Calculated properties

amorphous 4:1:1 indium-gallium-zinc oxide, Zn atom (neighbours O at 1.88, 2.00 and 2.06 Å; H at 1.62 Å; nearest metal In at 3.02 Å; 1.62 Å from the defect) at an O vacancy holding one H (charge -1; as H on metal; the missing O was bonded to 3 In and 1 Zn; nearest metals In at 1.9 Å, Zn at 2.2 Å, In at 2.3 Å, In at 2.5 Å and Ga at 3.2 Å); HSE06 ΔSCF on r2SCAN geometries (remark: not checked against measurements; a learned potential made the glass; it may ionize in a larger cell; metals trap two of the electrons, and in HSE06 such forms are almost never as stable as charge +1; without the cell's charged background, about 0.2 eV higher per unit of positive charge); core-level Zn 2p binding-energy shift (relative to its element's mean in the defect-free film) -0.40 eV
amorphous 2:1:2 indium-gallium-zinc oxide, Zn atom (neighbours O at 1.98, 2.02 and 2.07 Å; H at 1.67 Å; nearest metal Zn at 2.66 Å; 1.67 Å from the defect) at interstitial H (charge -1; as H on metal; nearest metals Zn at 1.7 Å, Zn at 1.7 Å, In at 3.2 Å, In at 3.2 Å and Zn at 3.5 Å); HSE06 ΔSCF on r2SCAN geometries (remark: not checked against measurements; a learned potential made the glass; usually not the lowest form at this charge; without the cell's charged background, about 0.2 eV higher per unit of positive charge); core-level Zn 2p binding-energy shift (relative to its element's mean in the defect-free film) 0.00 eV
amorphous In-Ga-Zn oxide (In:Ga:Zn = 1:3:6), Zn atom (neighbours O at 1.95, 2.11 and 2.23 Å; H at 1.73 Å; nearest metal Zn at 2.67 Å; 1.66 Å from the defect) at an O vacancy with one H 2.3 Å away (charge -1; as H on metal; the missing O was bonded to 1 Ga and 3 Zn; the metals nearest to the vacant site are Ga at 1.5 Å, Zn at 1.7 Å, Zn at 1.7 Å, Zn at 2.6 Å and In at 3.4 Å); r2SCAN ΔSCF (remark: not checked against measurements; a learned potential made the glass; metals trap two of the electrons, and in HSE06 such forms are almost never as stable as charge +1; without the cell's charged background, about 0.2 eV higher per unit of positive charge); core-level Zn 2p binding-energy shift (relative to its element's mean in the defect-free film) 0.21 eV
amorphous 1:1:4 indium-gallium-zinc oxide, Zn atom (neighbours O at 1.92, 1.94, 2.01 and 2.05 Å; nearest metal Zn at 2.90 Å), no defects, quench #5; r2SCAN ΔSCF (remark: not checked against measurements; a learned potential made the glass); core-level Zn 2p binding-energy shift (relative to its element's mean in the defect-free film) -0.08 eV
amorphous 10:1:1 indium-gallium-zinc oxide, Zn atom (neighbours O at 1.91, 2.02 and 2.03 Å; H at 1.54 Å; nearest metal Ga at 3.04 Å; 1.54 Å from the defect) at an O vacancy with one H 3.3 Å away (charge -1; as H on metal; the missing O was bonded to 2 Ga and 1 Zn; the metals nearest to the vacant site are Ga at 1.6 Å, In at 2.0 Å, Ga at 2.2 Å, Zn at 3.3 Å and In at 3.7 Å); LAK ΔSCF on r2SCAN geometries (remark: not checked against measurements; a learned potential made the glass; it may ionize in a larger cell; metals trap two of the electrons, and in HSE06 such forms are almost never as stable as charge +1; includes a lasting rearrangement of the glass; without the cell's charged background, about 0.2 eV higher per unit of positive charge); core-level Zn 2p binding-energy shift (relative to its element's mean in the defect-free film) -0.19 eV
amorphous gallium zinc oxide with an atomic Ga:Zn ratio of 2:1, Zn atom (neighbours O at 1.92, 1.98 and 2.08 Å; H at 1.75 Å; nearest metal Zn at 2.95 Å; 1.75 Å from the defect) at an O vacancy with one H 3.0 Å away (charge -1; as H on metal; the missing O was bonded to 2 Ga and 2 Zn; the metals nearest to the vacant site are Ga at 1.1 Å, Ga at 1.7 Å, Zn at 2.5 Å, Ga at 3.2 Å and Zn at 3.4 Å); LAK ΔSCF on r2SCAN geometries (remark: not checked against measurements; a learned potential made the glass; metals trap two of the electrons; includes a lasting rearrangement of the glass; without the cell's charged background, about 0.2 eV higher per unit of positive charge); core-level Zn 2p binding-energy shift (relative to its element's mean in the defect-free film) 0.01 eV
amorphous gallium zinc oxide with an atomic Ga:Zn ratio of 1:1, Zn atom (neighbours O at 1.88, 1.89 and 1.90 Å; nearest metal Zn at 2.80 Å; 2.51 Å from the defect) at an O vacancy (charge +2; the missing O was bonded to 2 Ga and 1 Zn; nearest metals Zn at 2.5 Å, Ga at 2.9 Å, Ga at 2.9 Å, Zn at 2.9 Å and Ga at 3.1 Å); LAK ΔSCF on r2SCAN geometries (remark: not checked against measurements; a learned potential made the glass; includes a lasting rearrangement of the glass; without the cell's charged background, about 0.2 eV higher per unit of positive charge); core-level Zn 2p binding-energy shift (relative to its element's mean in the defect-free film) 0.90 eV
zinc-blende ZnSe [F4̄3m], nearest-neighbor In_Zn–N_Se pair, charge 0, atom: Zn with 1 N at 1.99 Å and 3 Se at 2.51 to 2.54 Å, 2.0 Å from the defect; PBEsol ΔSCF on r2SCAN geometries (remark: such values missed their lab check, which had only other elements); core-level Zn 2p binding-energy shift (relative to the perfect crystal) -0.24 eV
amorphous gallium zinc oxide with an atomic Ga:Zn ratio of 1:2, Zn atom (with a share of the trapped electrons; neighbours O at 1.98, 2.01 and 2.09 Å; nearest metal Ga at 2.46 Å; 1.54 Å from the defect) at an O vacancy (charge 0; the missing O was bonded to 1 Ga and 2 Zn; nearest metals Ga at 1.5 Å, Zn at 1.5 Å, Zn at 1.9 Å, Ga at 3.0 Å and Zn at 3.3 Å); LAK ΔSCF on r2SCAN geometries (remark: not checked against measurements; a learned potential made the glass); core-level Zn 2p binding-energy shift (relative to its element's mean in the defect-free film) -0.08 eV
amorphous gallium zinc oxide with an atomic Ga:Zn ratio of 1:5, Zn atom (with a share of the trapped electrons; neighbours O at 1.95, 1.99 and 2.04 Å; nearest metal Zn at 2.41 Å; 1.83 Å from the defect) at an O vacancy holding one H (charge -1; as H on metal; the missing O was bonded to 4 Zn; nearest metals Zn at 1.6 Å, Zn at 1.8 Å, Zn at 1.8 Å, Zn at 2.5 Å and Zn at 3.4 Å); HSE06 ΔSCF on r2SCAN geometries (remark: not checked against measurements; a learned potential made the glass; metals trap two of the electrons, and in HSE06 such forms are almost never as stable as charge +1; without the cell's charged background, about 0.2 eV higher per unit of positive charge); core-level Zn 2p binding-energy shift (relative to its element's mean in the defect-free film) -0.32 eV
amorphous 1:3:2 indium-gallium-zinc oxide, metal atom (of those within 4 Å) whose 1s level changes most at interstitial H (charge +1); LAK ΔSCF on r2SCAN geometries (remark: not checked against measurements; a learned potential made the glass; without the cell's charged background, about 0.2 eV higher per unit of positive charge; some sites include a lasting rearrangement of the glass); core-level Zn 2p binding-energy shift (relative to its element's mean in the defect-free film, mean over 15 sites where that is Zn) 0.36 eV; core-level Zn 2p binding-energy shift (relative to its element's mean in the defect-free film, lowest of 15 sites where that is Zn) -0.13 eV; core-level Zn 2p binding-energy shift (relative to its element's mean in the defect-free film, highest of 15 sites where that is Zn) 0.84 eV
amorphous In-Ga-Zn oxide (In:Ga:Zn = 1:2:1), Zn atom (neighbours O at 1.93, 1.93, 2.07, 2.09 and 2.26 Å; nearest metal Ga at 2.93 Å; 2.7 Å from the defect) at interstitial H (charge +1; as a hydroxyl; nearest metals In at 2.6 Å, Zn at 2.7 Å, In at 2.8 Å, Zn at 2.9 Å and In at 3.0 Å); r2SCAN ΔSCF (remark: not checked against measurements; a learned potential made the glass; without the cell's charged background, about 0.2 eV higher per unit of positive charge); core-level Zn 2p binding-energy shift (relative to its element's mean in the defect-free film) -0.11 eV
amorphous indium zinc oxide with an atomic In:Zn ratio of 1:5, Zn atom (neighbours O at 1.89, 1.90 and 1.91 Å; nearest metal Zn at 2.85 Å; 3.72 Å from the defect) at an O vacancy (charge +2; the missing O was bonded to 1 In and 3 Zn; nearest metals Zn at 1.7 Å, Zn at 1.9 Å, Zn at 2.5 Å, In at 2.7 Å and Zn at 3.3 Å); HSE06 ΔSCF on r2SCAN geometries (remark: not checked against measurements; a learned potential made the glass; includes a lasting rearrangement of the glass; without the cell's charged background, about 0.2 eV higher per unit of positive charge); core-level Zn 2p binding-energy shift (relative to its element's mean in the defect-free film) 0.94 eV
amorphous indium zinc oxide with an atomic In:Zn ratio of 1:2, Zn atom (neighbours O at 1.95, 1.98 and 2.04 Å; H at 1.67 Å; nearest metal Zn at 2.71 Å; 1.67 Å from the defect) at an O vacancy holding one H (charge -1; as H on metal; the missing O was bonded to 4 Zn; nearest metals Zn at 1.6 Å, Zn at 1.6 Å, Zn at 1.8 Å, Zn at 2.1 Å and Zn at 3.3 Å); LAK ΔSCF on r2SCAN geometries (remark: not checked against measurements; a learned potential made the glass; it may ionize in a larger cell; metals trap two of the electrons, and in HSE06 such forms are almost never as stable as charge +1; without the cell's charged background, about 0.2 eV higher per unit of positive charge); core-level Zn 2p binding-energy shift (relative to its element's mean in the defect-free film) 0.02 eV
amorphous In-Zn oxide (In:Zn = 2:1), Zn atom (neighbours O at 1.96, 2.07, 2.14 and 2.16 Å; H at 1.82 Å; nearest metal Zn at 2.96 Å; 1.82 Å from the defect) at two interstitial H from a split H2 (charge 0; as one H on metal and a hydroxyl; the metals nearest to either H are Zn at 1.8 Å, In at 2.0 Å, Zn at 2.5 Å, In at 2.6 Å and In at 2.6 Å); r2SCAN ΔSCF (remark: not checked against measurements; a learned potential made the glass); core-level Zn 2p binding-energy shift (relative to its element's mean in the defect-free film) 0.11 eV
amorphous In-Ga-Zn oxide (In:Ga:Zn = 2:1:3), Zn atom (neighbours O at 1.81, 1.86 and 2.01 Å; nearest metal In at 2.82 Å; 2.73 Å from the defect) at an O vacancy (charge +2; the missing O was bonded to 1 Ga and 2 Zn; nearest metals Zn at 2.0 Å, Ga at 2.4 Å, Zn at 2.7 Å, Zn at 2.8 Å and Ga at 3.3 Å); LAK ΔSCF on r2SCAN geometries (remark: not checked against measurements; a learned potential made the glass; includes a lasting rearrangement of the glass; without the cell's charged background, about 0.2 eV higher per unit of positive charge); core-level Zn 2p binding-energy shift (relative to its element's mean in the defect-free film) 0.50 eV
non-crystalline Al₂O₃ layer over a non-crystalline InGaZnO₄ underlayer, Zn atom (bonded to 4 O at 1.92 to 2.08 Å; 3.3 Å from the defect's centre; 1.7 Å into the amorphous InGaZnO4 from the interface) at an O vacancy with added 2 H (charge +4; 1.9 Å into the amorphous InGaZnO4 from the interface) in a stack; r2SCAN ΔSCF on HSE06 geometries (remark: atoms' shifts narrowly missed their lab check; one small model of the interface; includes a wider rearrangement of the stack; atoms move off their sites; the passivant doesn't stay bonded at the defect); core-level Zn 2p binding-energy shift (relative to the same atom without the defect) 0.70 eV
amorphous In-Ga-Zn oxide (In:Ga:Zn = 1:1:2), Zn atom (neighbours O at 1.97, 1.99 and 2.01 Å; H at 1.70 Å; nearest metal Zn at 2.60 Å; 1.7 Å from the defect) at an O vacancy with one H 4.8 Å away (charge -1; as H on metal; the missing O was bonded to 1 In and 2 Zn; the metals nearest to the vacant site are In at 1.4 Å, Zn at 2.0 Å, Zn at 2.5 Å, Zn at 3.1 Å and Zn at 3.3 Å); r2SCAN ΔSCF (remark: not checked against measurements; a learned potential made the glass; metals trap two of the electrons, and in HSE06 such forms are almost never as stable as charge +1; without the cell's charged background, about 0.2 eV higher per unit of positive charge); core-level Zn 2p binding-energy shift (relative to its element's mean in the defect-free film) -0.01 eV
amorphous indium zinc oxide with an atomic In:Zn ratio of 1:3, Zn atom (neighbours O at 1.91, 1.99 and 2.07 Å; H at 1.62 Å; nearest metal Zn at 2.74 Å; 1.62 Å from the defect) at interstitial H (charge -1; as H on metal; nearest metals Zn at 1.6 Å, Zn at 1.7 Å, Zn at 2.0 Å, Zn at 2.6 Å and Zn at 3.4 Å); HSE06 ΔSCF on r2SCAN geometries (remark: not checked against measurements; a learned potential made the glass; usually not the lowest form at this charge; without the cell's charged background, about 0.2 eV higher per unit of positive charge); core-level Zn 2p binding-energy shift (relative to its element's mean in the defect-free film) -0.09 eV
amorphous 3:2:1 indium-gallium-zinc oxide, Zn atom (with a share of the trapped electrons; neighbours O at 1.96, 2.01 and 2.15 Å; nearest metal Ga at 2.70 Å; 2.2 Å from the defect) at interstitial H (charge -1; as a hydroxyl; nearest metals Zn at 2.2 Å, Zn at 2.4 Å, Zn at 2.5 Å, In at 3.0 Å and In at 3.1 Å); HSE06 ΔSCF on r2SCAN geometries (remark: not checked against measurements; a learned potential made the glass; the structure isn't a minimum in HSE06; it may ionize in a larger cell; metals trap two of the electrons, and in HSE06 such forms are almost never as stable as charge +1; without the cell's charged background, about 0.2 eV higher per unit of positive charge); core-level Zn 2p binding-energy shift (relative to its element's mean in the defect-free film) 0.01 eV